DFT results

According to r²SCAN, an H atom (neighbours Ga at 1.66 Å (which has 3 O), In at 1.88 Å (4 O); nearest O at 2.72 and 2.79 Å) at an O vacancy holding two H (charge 0; as two H on metals; the missing O was bonded to 2 In and 1 Ga; nearest metals Ga at 1.8 Å, In at 2.1 Å, Zn at 3.0 Å, In at 3.2 Å and Zn at 3.4 Å) in amorphous oxide with a metal composition of In:Ga:Zn = 5:1:6 (remark: such values missed their lab check, which had only other elements; a learned potential made the glass; includes a lasting rearrangement of the glass) has a ²H C_Q of 0.069 MHz and an EFG asymmetry parameter η of 0.34.